Computed values

With HSE, we obtain for SrCuO2 in P42/mmc, no. 131 a formation energy of -1.7 eV/atom.